Calculated properties

- Al2O3 in R3m: DFT (PBEsol) volumetric mass density 3.720 g/cm³, average nearest-neighbour interatomic distance 1.868 angstrom, lattice constant a 3.017 angstrom, length of lattice vector c 17.32 angstrom, minimum nearest-neighbour distance for Al 1.742 angstrom; vs measured: Al2O3 (phase not stated): density 3.99 g/cm³ (theoretical density)
- CoNiPt2 in Pmmm, under biaxial strain of -4.5% in the (001) plane: DFT (LDA) electronic DOS in a window of about ±0.2 eV centered on the Fermi energy 1.422 states/eV per atom, mean magnitude of the group velocity on the Fermi surface 2.871 10⁵ m/s, DOS spin polarization near EF -23.35 %, maximum site-projected spin moment 1.597 μB
- ordered HgS0.5Se0.5 in P-4m2, under biaxial strain of -0.5% in the (001) plane: Stillinger-Weber (force field) (remark: without LO-TO splitting) ω_max(Γ) 339 cm⁻¹
- MoSSe3W in P3m1, uniaxial strain ∥ [0001]: +3%, transverse dimensions constant: GFN1-xTB (tight binding) (remark: doubtful: it relaxed to a cell whose proportions differ from the given one's by over 8%) effective mass of electrons 0.92 m_e